According to PBE, HfNF in F-43m (remark: doubtful: it includes the strain energy of another functional's geometry) has a ΔEf of -2.32 eV atom⁻¹.

According to r2SCAN, LiAu7O4 in C2/m has a ΔEf of -0.23 eV atom⁻¹.

According to r2SCAN, AuAsP2O7 in C2 (remark: doubtful: it includes the strain energy of another functional's geometry) has a ΔEf of -1.62 eV atom⁻¹.

According to LDA, Cr2MnSb3 in P-3m1 (remark: doubtful: it includes the strain energy of another functional's geometry) has a ΔEf of 0.32 eV atom⁻¹.

According to r2SCAN, Sc6GaTe2 in P-62m has a ΔEf of -0.82 eV atom⁻¹.

At the PET-OMat-S (machine-learned potential) level, chalcopyrite MgSnAs2 in I-42d shows a ΔEf of -0.30 eV atom⁻¹.

According to PBEsol, Lu2NiSi3 in P-6m2 has a ΔEf of -0.69 eV atom⁻¹.

At the PET-OMat-S (machine-learned potential) level, CoPdSi2 in P4mm shows a ΔEf of -0.43 eV atom⁻¹.

According to r2SCAN+rVV10, ordered WS1.5Se0.5 in Pmm2 (remark: doubtful: it includes the strain energy of another functional's geometry) has a ΔEf of -0.87 eV atom⁻¹.

According to PET-MAD-S 1.6 (machine-learned potential), IrAsS in Pmn2_1 has a ΔEf of -0.68 eV atom⁻¹.

At the rev-vdW-DF2 level, PbSnCO in P3m1 shows a ΔEf of 0.01 eV atom⁻¹.

According to PBEsol, W3MoS4Te4 in Pm (remark: doubtful: it includes the strain energy of another functional's geometry) has a ΔEf of -0.40 eV atom⁻¹.

According to PBE, La3LuO4Cl4 in I4mm has a ΔEf of -3.12 eV atom⁻¹.

At the SevenNet-0 (machine-learned potential) level, NbCo2Ru in P4/mmm shows a ΔEf of -0.11 eV atom⁻¹.

According to LDA, Mo2SSe3 in P-6m2 (remark: doubtful: it includes the strain energy of another functional's geometry) has a ΔEf of -0.78 eV atom⁻¹.

At the PBEsol level, HfTaN2 in C2 shows a ΔEf of -1.54 eV atom⁻¹.

According to LAK, HfVO4 in P-4m2 (remark: doubtful: it includes the strain energy of another functional's geometry) has a ΔEf of -3.16 eV atom⁻¹.

At the PBE level, AlGaO3 in R32 shows a ΔEf of -2.40 eV atom⁻¹.

At the LDA level, GaBSb2 in R3m shows a ΔEf of 0.28 eV atom⁻¹.

At the PBE level, TaSi2Ge3 in P3m1 shows a ΔEf of 0.43 eV atom⁻¹.

At the r2SCAN level, W2CoNi in Pmmm shows a ΔEf of 0.14 eV atom⁻¹.

At the SevenNet-0 (machine-learned potential) level, RuCo2Cu in Cm shows a ΔEf of 0.18 eV atom⁻¹.

According to PBEsol, Co3Pd in Pmmm has a ΔEf of 0.06 eV atom⁻¹.

At the vdW-DF-cx level, WMoN2I2 in P-6m2 shows a ΔEf of 0.12 eV atom⁻¹.